Calculated properties

crystal; theory; remark; pair binding energy (neutral defects, positive means attraction) [eV]
adjacent chlorine substituents on two sulfur sites of the same plane in free-standing monolayer 2H-MoS2; r2SCAN+rVV10; not checked against measurements; 0.34